Calculated properties

Task: estimate the r2SCAN+rVV10 result for magnesium and germanium co-doped GaN, hexagonal BN-like polymorph with planarity enforced, 4.17% and 4.17% of cation sites respectively (stress-free, one quasi-random Ga44Mg2Ge2N48 cell).
Answer: effective coordination number of N 3.6 and average bond length l_av of N 1.942 angstrom

Q: What does PBEsol on HSE06 geometries give for Na on Mg's site next to a vacancy of Mg in MgO (Fm-3m) (charge -1, spin 1, about C2v symmetry, nucleus: O with 6 Mg at 2.09 to 2.16 Å, 2.78 Å from the atom with the most spin, mean of 2 alike)?
A: The ¹⁷O A_iso is -2.49 MHz, the electron–nuclear dipolar coupling constant T for ¹⁷O (A∥ = A_iso + 2T) is -6.24 MHz, the C_Q(¹⁷O) is -1.18 MHz and the net spin within the atom's Voronoi cell is 0.079 electrons.